Calculated properties

r2SCAN gives GaNbC2 (space group P63mc) a calculated smallest direct gap of 1.235 eV.